Computed values

Compound	System	Functional	Remark	Substitution energy E_sub [eV]
ilmenite-type cadmium metastannate	Lu substituting for Sn (Lu_Sn), sublattice concentration 1/8	MS-PBEl	doubtful: it includes the strain energy of another functional's geometry	-2.28